Simulation summary

hybrid DFT (HSE06) gives tetragonal LaRuRh2B (P4/mmm) an average DOS within approximately ±0.2 eV of the Fermi level of 0.500 states/eV per atom.
HSE12 gives orthorhombic TaNbMn (Imma) (using the TaVMn cell parameters) (remark: doubtful: it relaxed to a cell whose proportions differ from the given one's by over 8%) an average DOS within approximately ±0.2 eV of the Fermi level of 0.334 states/eV per atom.
AM05 predicts that TiB (Cmcm) has an average DOS within approximately ±0.2 eV of the Fermi level of 0.541 states/eV per atom and an average Fermi velocity of 3.679 10⁵ m/s.
DFT (PBEsol) predicts that tetragonal LaAlPAs (P-4m2) has an average DOS within approximately ±0.2 eV of the Fermi level of 0.093 states/eV per atom.
r2SCAN+rVV10 predicts that tetragonal NbSiAs (P4/nmm) has an average DOS within approximately ±0.2 eV of the Fermi level of 0.182 states/eV per atom.
hybrid DFT (HSE06) predicts that orthorhombic CaAuAg (Imm2) has an average DOS within approximately ±0.2 eV of the Fermi level of 0.314 states/eV per atom, a GH of 15.54 GPa, an aggregate Young's modulus Y (VRH) of 42.80 GPa, a Poisson's ratio from the Hill-averaged bulk and shear moduli of 0.377, a longitudinal wave velocity of the polycrystalline aggregate of 3.096 km/s and a polycrystalline shear wave velocity of 1.376 km/s.
DFT (LDA) gives CaMgNi4 (F-43m) an average DOS within approximately ±0.2 eV of the Fermi level of 1.074 states/eV per atom.
HISS predicts that orthorhombic NbAuLi (Cmme) (pressurized to 6 GPa) has an average DOS within approximately ±0.2 eV of the Fermi level of 0.336 states/eV per atom.
SCAN predicts that trigonal Ta2Si3C5 (P3m1) has an average DOS within approximately ±0.2 eV of the Fermi level of 0.285 states/eV per atom.
DFT (r2SCAN) predicts that tetragonal CoNiCd2 (P4/mmm) has an average DOS within approximately ±0.2 eV of the Fermi level of 0.738 states/eV per atom and an average Fermi velocity of 2.746 10⁵ m/s.
DFT (PBEsol) predicts that rock-salt zinc selenide has an average DOS within approximately ±0.2 eV of the Fermi level of 0.346 states/eV per atom, an average Fermi velocity of 5.021 10⁵ m/s and a relative energy vs. the sphalerite-type polymorph of 256.8 meV atom⁻¹.
DFT (PBEsol) predicts that cubic TaTiWMo (F-43m) has an average DOS within approximately ±0.2 eV of the Fermi level of 1.164 states/eV per atom, an average Fermi velocity of 5.238 10⁵ m/s, a GH of 59.93 GPa, an aggregate Young's modulus Y (VRH) of 165.1 GPa, an elastic stiffness constant C11 of 315.9 GPa and an elastic stiffness constant C12 of 178.5 GPa.
DFT (PBEsol) predicts that rhombohedral HfTi2Se6 (R-3) has an average DOS within approximately ±0.2 eV of the Fermi level of 0.262 states/eV per atom.
r2SCAN+rVV10 gives orthorhombic cobalt monosilicide (Immm) (+1.12% [010]/[001] shear strain) an average DOS within approximately ±0.2 eV of the Fermi level of 0.518 states/eV per atom, an average Fermi velocity of 3.055 10⁵ m/s, a strain energy of 0.653 meV atom⁻¹ and a τ of 1.639 GPa.
HSE12+SOC gives orthorhombic TaTiN2 (Pmma) an average DOS within approximately ±0.2 eV of the Fermi level of 0.298 states/eV per atom.
vdW-DF-cx predicts that monoclinic ordered Hf0.5Ti0.5TaN (Pm) has an average DOS within approximately ±0.2 eV of the Fermi level of 0.335 states/eV per atom.
DFT (PBEsol) gives monoclinic ordered HgGa0.5Al0.5 (C2/m) an average DOS within approximately ±0.2 eV of the Fermi level of 0.377 states/eV per atom, a GH of 16.18 GPa, an aggregate Young's modulus Y (VRH) of 44.45 GPa, a Poisson's ratio from the Hill-averaged bulk and shear moduli of 0.374, a longitudinal wave velocity of the polycrystalline aggregate of 2.790 km/s and a polycrystalline shear wave velocity of 1.254 km/s.
DFT (PBEsol) predicts that trigonal ordered Sn0.125Si0.375Ge0.5 (P3m1) (pressurized to 0.5 GPa) has an average DOS within approximately ±0.2 eV of the Fermi level of 0.115 states/eV per atom.
hybrid DFT (HSE06) predicts that orthorhombic HfAl5 (Cmmm) has an average DOS within approximately ±0.2 eV of the Fermi level of 0.431 states/eV per atom.
DFT (r2SCAN) gives tetragonal MoCu4 (I4/m) (using the MoNi4 cell parameters) an average DOS within approximately ±0.2 eV of the Fermi level of 0.852 states/eV per atom, a direction-averaged Drude plasma frequency of 3.493 eV, a basal-plane Drude plasma energy ħω_p of 3.280 eV, a bare c-axis plasma frequency ωp,c of 3.884 eV, a direction-averaged ρλ of 11.83 10⁻¹⁶ Ω m² and an in-plane ρλ product of 12.90 10⁻¹⁶ Ω m².
DFT (r2SCAN) gives hexagonal Au3Pd (P6_3/mmc) (using the Au3Cu cell parameters) an average DOS within approximately ±0.2 eV of the Fermi level of 0.286 states/eV per atom.
PBEsol+D3(BJ) gives hexagonal Zn2C (P6_3/mmc) (using the Al2C cell parameters) an average DOS within approximately ±0.2 eV of the Fermi level of 0.464 states/eV per atom.
HSE12s gives rhombohedral Ca2Rh3As (R-3m) (biaxially strained by +1% in the (0001) plane, cell otherwise fixed) an average DOS within approximately ±0.2 eV of the Fermi level of 0.396 states/eV per atom, a strain energy of 2.985 meV atom⁻¹ and an average in-plane stress (tensile positive) of 2.622 GPa.
DFT (PBEsol) gives MgCu2Ga (P4/mmm) an average DOS within approximately ±0.2 eV of the Fermi level of 0.272 states/eV per atom and an average Fermi velocity of 10.67 10⁵ m/s.
hybrid DFT (HSE06) predicts that trigonal AuPd (P3m1) has an average DOS within approximately ±0.2 eV of the Fermi level of 0.586 states/eV per atom and an average Fermi velocity of 4.940 10⁵ m/s.
DFT (LDA) predicts that tetragonal CaFe2Si2 (I4/mmm) (uniaxial [100] strain of -1%) has an average DOS within approximately ±0.2 eV of the Fermi level of 0.918 states/eV per atom, a DOS spin polarization near EF of -54.66 % and a maximum spin magnetic moment on a single atom of 1.369 μ_B.
DFT (LDA) predicts that B2 VRu (Pm-3m) (+1.5% biaxial strain in the (110) plane) has an average DOS within approximately ±0.2 eV of the Fermi level of 1.714 states/eV per atom, an average Fermi velocity of 2.869 10⁵ m/s, a strain energy of 7.622 meV atom⁻¹ and an average in-plane stress (tensile positive) of 6.065 GPa.
DFT (PBEsol) predicts that orthorhombic ScW2B4 (Immm) has an average DOS within approximately ±0.2 eV of the Fermi level of 0.204 states/eV per atom, a GH of 240.0 GPa, an aggregate Young's modulus Y (VRH) of 566.9 GPa, a Poisson's ratio from the Hill-averaged bulk and shear moduli of 0.181, a longitudinal wave velocity of the polycrystalline aggregate of 7.492 km/s and a polycrystalline shear wave velocity of 4.676 km/s.
DFT (r2SCAN) gives orthorhombic Ba2MgInZn2Ga4 (C222) (-0.5% biaxial strain parallel to (001)) (remark: doubtful) an average DOS within approximately ±0.2 eV of the Fermi level of 0.400 states/eV per atom.
HSE12s predicts that monoclinic La2Ag2O5 (C2/m) (pressurized to 8 GPa) has an average DOS within approximately ±0.2 eV of the Fermi level of 0.191 states/eV per atom.
DFT (r2SCAN) predicts that tetragonal ZrRuCoP2 (I-4m2) has an average DOS within approximately ±0.2 eV of the Fermi level of 0.396 states/eV per atom, a direction-averaged Drude plasma frequency of 4.631 eV, a basal-plane Drude plasma energy ħω_p of 3.971 eV, a bare c-axis plasma frequency ωp,c of 5.727 eV, a direction-averaged ρλ of 12.75 10⁻¹⁶ Ω m² and an in-plane ρλ product of 16.71 10⁻¹⁶ Ω m².
r2SCAN+SOC gives monoclinic Ca2Ag3Ga (Cm) an average DOS within approximately ±0.2 eV of the Fermi level of 0.520 states/eV per atom.